* ordered KMg0.5Cd0.5Br3 in Pmn2_1: DFT-r2SCAN net magnetic moment 0.00 μB/atom